According to PBEsol, a neutral Zn vacancy in MgZnO2 [R-3m] (52-atom cell, from the pure elements) has a ΔEf of 4.97 eV.

At the PBE level, the neutral Cd_Hg defect in ordered Cd0.5Hg0.5Se [P3m1] (36-atom supercell, referenced to the pure elements) shows a ΔEf of -0.84 eV.

At the LDA level, the neutral Bi_i defect in Ag3In2BiO6 [C2/m] (36-atom supercell, referenced to the pure elements) (remark: doubtful: it includes the strain energy of another functional's geometry) shows a ΔEf of 1.63 eV.

At the revPBE level, the neutral V_P defect (next to 3 Ga and 1 In) in ordered In0.5Ga0.5P [P3m1] (36-atom supercell, referenced to the pure elements) (remark: doubtful: it includes the strain energy of another functional's geometry) shows a ΔEf of 2.37 eV.

According to r2SCAN, the neutral Sn_i defect in ordered Ge0.75Sn0.25 [P-4m2] (Sn-rich environment, 32 atoms per supercell) (remark: doubtful: it includes the strain energy of another functional's geometry) has a ΔEf of 2.93 eV.

At the RPBE level, a neutral Si vacancy (site 1 of 2) in YSi2TaO8 [I-4m2] (36-atom cell, from the pure elements) (remark: doubtful: it includes the strain energy of another functional's geometry) shows a ΔEf of 10.37 eV.

According to PBE, the neutral Li_i defect in LiSnCl3 [R3c] (30-atom supercell, referenced to the pure elements) (remark: doubtful) has a ΔEf of -0.61 eV.

According to rev-vdW-DF2, the neutral V_Pt defect in Sn2PtS4Se2 [P-3m1] (36-atom supercell, referenced to the pure elements) has a ΔEf of 3.69 eV.

At the LDA level, the neutral O_i defect in LaGa2 [P6/mmm] (Ga-rich environment, 24 atoms per supercell) (remark: doubtful: it includes the strain energy of another functional's geometry) shows a ΔEf of -3.94 eV.

At the MACE-MPA-0 (machine-learned potential) level, the neutral V_Se defect (5-fold site) in Ni6MnSe8 [Fm-3m] (30-atom supercell, referenced to the pure elements) shows a ΔEf of 1.58 eV.

According to PBE, the neutral In_As defect in ordered InP0.5As0.5 [P-4m2] (32-atom supercell, referenced to the pure elements) has a ΔEf of 2.14 eV.

At the PBE+D3(BJ) level, the neutral Te_S defect in Hf2SSe2Te [P3m1] (+1.2% biaxial strain in the (0001) plane of the ordered structure, 24-atom supercell, referenced to the pure elements) shows a ΔEf of 1.37 eV.